Calculated properties

With HSE06, we obtain for PbZn4Se5 (space group I4/mmm) (remark: doubtful: it includes the strain energy of another functional's geometry) an E_f of -0.46 eV/atom.